r²SCAN+rVV10 predicts that a-Si0.71Al0.29O0.397N0.972 (remark: a learned potential made the glass) has a harmonic specific heat at 100 K of 0.183 J/(g K), a harmonic specific heat at 150 K of 0.341 J/(g K), a harmonic specific heat at 200 K of 0.485 J/(g K), a harmonic specific heat at 250 K of 0.610 J/(g K), a harmonic specific heat at 300 K of 0.715 J/(g K) and a harmonic specific heat at 400 K of 0.870 J/(g K).